{"formula": "Cu₂Mg₂Ca₃As₄", "sg": "P3̄m1", "case": "Sc_{Ca} center (9-fold site), substitution level 1/9", "xc": "r2SCAN", "substitution energy E_sub [eV]": 1.2}
{"formula": "Pt₂Sn₂SSe₇", "sg": "P1", "case": "neutral S_{Sn} center, 36-atom supercell, referenced to the pure elements", "xc": "r²SCAN+rVV10", "formation energy [eV]": 2.6}
{"formula": "W₂Ta", "sg": "C2/m", "case": "(100)-oriented surface, 9.6 Å thick layer", "xc": "r2SCAN", "calculated band gap Eg [eV]": 0.0}
{"formula": "TaWCo4", "sg": "P-3m1", "xc": "AM05", "remark": "doubtful: it includes the strain energy of another functional's geometry", "formation energy [eV per atom]": -0.2}
{"formula": "Al₃In₄As₆Sb", "sg": "Cm", "case": "Zn_{In} center (site 1 of 4), substitution level 1/12", "xc": "r2SCAN", "substitution energy E_sub [eV]": 0.7}
{"formula": "Co2PdNi4", "sg": "R-3m", "xc": "PBEsol", "vt (polycrystal) [km/s]": 3.323, "Debye temperature derived from elastic moduli [K]": 494.3}
{"formula": "y-YDS", "case": "Bi_{Si} center (site 1 of 2), substitution level 1/8", "xc": "PBEsol", "total spin magnetic moment of the cell [μ_B]": 1, "highest spin moment of any atom [μ_B]": 0.222}
{"formula": "chalcopyrite copper gallium ditelluride", "sg": "I4̄2d", "case": "As_{Ga} center, substitution level 1/8", "xc": "HSE06", "remark": "doubtful: it includes the strain energy of another functional's geometry", "substitution energy E_sub [eV]": 2.1}
{"formula": "BaMg2AgZn", "sg": "I4mm", "xc": "r²SCAN+SOC", "D(E) averaged from about 0.4 eV below to about 0.4 eV above EF [states/eV per atom]": 0.630}
{"formula": "zinc(II) oxide (ZnO)", "sg": "P3m1", "case": "Al_{Zn} center (site 4 of 5), substitution level 1/15", "xc": "HSE06", "calculated maximum bandgap in the neighbourhood of the Fermi energy [eV]": 1.840, "calculated electronic gap between occupied and empty levels [eV]": 0.000, "experiment": "undoped ZnO (hexagonal): band gap 3.3 eV (4 K, direct)"}
{"formula": "Be₂MgHg₂Se₃Te₂", "sg": "Cm", "xc": "WC", "remark": "doubtful: it includes the strain energy of another functional's geometry", "excess enthalpy over a mechanical mixture of Cm Hg₂Be₃Se₃Te₂ and Cm Hg₂Mg₃Se₃Te₂ [meV/atom]": 35.33}
{"formula": "PtNi6Ge", "sg": "P-6m2", "case": "neutral Pt-on-Ni antisite (site 2 of 2), 24-atom cell", "xc": "r2SCAN", "D(E) averaged from about 0.4 eV below to about 0.4 eV above EF [states/eV per atom]": 1.064, "spin polarization around the Fermi energy [%]": -49.49, "highest spin moment of any atom [μ_B]": 0.515}
{"formula": "Al₄CuRh₃", "sg": "Pmmm", "case": "neutral Al_{Rh} center (site 1 of 2), supercell size: 32 atoms", "xc": "r2SCAN", "D(E) averaged from about 0.4 eV below to about 0.4 eV above EF [states/eV per atom]": 0.338}
{"formula": "Nb₃TiS₆", "sg": "P6₃22", "xc": "HSE06", "highest spin moment of any atom [μ_B]": 0.850}
{"formula": "ZnAuLaAs₂", "sg": "P3m1", "case": "(112̄0)-oriented surface, 6.5 Å thick layer", "xc": "vdW-DF2", "EA [eV]": 3.6}
{"formula": "Ga₂ZnIr₄Fe", "sg": "P4/mmm", "case": "neutral Fe_{Ir} center, 32-atom supercell, referenced to the pure elements", "xc": "r2SCAN", "formation energy [eV]": 0.7}
{"formula": "OsLi₄H₆", "sg": "R3̄c", "case": "Rh_{Os} center, substitution level 1/4", "xc": "r²SCAN+rVV10", "remark": "doubtful", "total spin magnetic moment of the cell [μ_B]": 0.407, "highest spin moment of any atom [μ_B]": 0.123}
{"formula": "PtCo₂", "sg": "Pnma", "case": "(100)-oriented surface, 7.7 Å thick layer", "xc": "r2SCAN", "nearest-neighbor distance averaged over all atoms [Å]": 2.453, "slab thickness d between the centres of the outermost atoms [Å]": 6.450, "min. internuclear distance [Å]": 2.416}
{"formula": "Nb₃Ti₃Zr", "sg": "P2₁/m", "xc": "PBEsol", "formation energy [eV per atom]": 0.1}
{"formula": "MnOF₂", "sg": "P2₁/c", "case": "(010)-oriented surface, 7.4 Å thick layer", "xc": "HSE06", "highest spin moment of any atom [μ_B]": 4.137}
{"formula": "CaTaAs2", "sg": "R-3m", "case": "Ba substituting for Ca, 1 in 7", "xc": "HSE12s", "D(E) averaged from about 0.4 eV below to about 0.4 eV above EF [states/eV per atom]": 0.348}
{"formula": "Hf2ZrC2N", "sg": "P-3m1", "case": "(10-10) surface, 11.3 Å film", "xc": "PBEsol", "γ_surf [J m⁻²]": 4.1}
{"formula": "TiHfTe₄", "sg": "P2/m", "case": "In_{Hf} center, substitution level 1/4", "xc": "r²SCAN+D3(BJ)", "length of lattice vector a [Å]": 6.631, "b-axis lattice constant [Å]": 3.903, "unit-cell edge length c [Å]": 6.778, "average distance from the dopant site to its 6 nearest neighbors [Å]": 2.943, "volumetric strain based on volume per atom [%]": 1.150}
{"formula": "AlCu₄CoRu₂", "sg": "R3m", "xc": "r²SCAN+rVV10", "D(E) averaged from about 0.4 eV below to about 0.4 eV above EF [states/eV per atom]": 0.539, "spin polarization around the Fermi energy [%]": -6.33, "highest spin moment of any atom [μ_B]": 2.100}